K3NaN4Cl2 (Cm) by r²SCAN → mean distance from K to its 8 nearest neighbours 2.981 Å, mean distance from Na to its 8 nearest neighbours 2.824 Å
KNa3C4N4 (Fmm2) by r²SCAN → mean distance from K to its 8 nearest neighbours 2.905 Å
KRb3Zn2Se4 (Cm) by HSE → mean distance from K to its 8 nearest neighbours 3.489 Å, mean distance from Rb to its 8 nearest neighbours 3.535 Å
Rb4K2Au4BrCl (Imm2) by r²SCAN → mean distance from K to its 8 nearest neighbours 3.473 Å